tetragonal Pd$_{2}$Si$_{2}$Y (I4/mmm), temperature: 1200 by PET-MAD, by classical dynamics at 300 K => linear CTE at 300 K (MD, universal potential) 13.6 ppm/°C
orthorhombic In$_{4}$PtSr (Cmcm), temperature: 800 by PET-MAD, by classical dynamics at 300 K => linear CTE at 300 K (MD, universal potential) 19.3 ppm/°C
MgAuGa (P-62m), temperature: 800 by PET-MAD, by classical dynamics at 300 K => linear CTE at 300 K (MD, universal potential) 21.5 ppm/°C